compound; space group; theory; net magnetization [Bohr magnetons per atom]
TiSn2O6; No. 136; r2SCAN+rVV10; 0.00